Calculated properties

crystal & space group & system & theory & remark & conduction-band effective mass [m_e] \\
\hline
C$_{18}$H$_{12}$N$_4$ & P-1, triclinic & at 0.5 GPa & MVS & - & 1.45 \\
RbTlCu2H4 & F-43m & - & r2SCAN & - & 0.38 \\
MnSnF6 & P-1 & - & HSE06 & - & 0.59 \\
SbCl$_5$ (antimony pentachloride) & P6$_3$/mmc, hexagonal & - & TASK & - & 0.71 \\
CF4 & Cmc21 & - & HSE06+D3 & - & 0.68 \\
Mg$_2$SnTe$_4$ & I-42m, tetragonal & - & SG4 & - & 0.46 \\
ordered Cd$_{0.75}$Mg$_{0.25}$S$_{0.5}$Te$_{0.5}$ & Pmm2, orthorhombic & -0.8% biaxial strain in the (100) plane & r2SCAN & - & 0.15 \\
Ag$_3$NbSeTe$_3$ & Ima2, orthorhombic & Cm order with 42% unlike pairs & r2SCAN & doubtful & 1.08 \\
tetragonal hafnium oxide & - & +0.8% uniaxial strain along [110] & GLLB-SC & - & 0.99 \\
CuAuAl2Te4 & I-4 & at 2 GPa & PBEsol & - & 0.09 \\
SbGaCl$_6$ & C2, monoclinic & - & r2SCAN & - & 1.52 \\
Al2TeO6 & P-31m & -3% biaxial strain in the (11-20) plane & r2SCAN & - & 0.39 \\